DFT results

## Zr3Ni3Sb4 [I-43d, cubic]
r2SCAN results
heat of formation: -0.7 eV atom⁻¹

## CsBaCl3 [Pnma, orthorhombic]
PBE results
crystal density: 3.31 g/cm³
signed distance to the hull of all other phases (positive above): 10 meV/atom
cohesive energy of the solid: 3.75 eV atom⁻¹

## Cs9I4Cl5 [I4/mmm]
PBE results
heat of formation: -1.7 eV atom⁻¹

## CsCuF4 [P-62m, hexagonal]
HSE06 results
maximum local magnetic moment: 1.26 μB
μ_0M_s: 0.00 T
energy of the lowest non-ferromagnetic order relative to the ferromagnetic state: -134 meV per magnetic atom

## Ba2FeSnO6 [P4/mmm, tetragonal]
r2SCAN results
V/N: 13 Å³/atom

## LiLuZrPt [F-43m, cubic]
r2SCAN results
V/N: 19 Å³/atom

## HeCo2F6 [C2, monoclinic]
r²SCAN+U results
magnetization M: 0.0 Bohr magnetons per atom

## Hf2V2C3 [C2/m, monoclinic]
r2SCAN results
V/N: 12 Å³/atom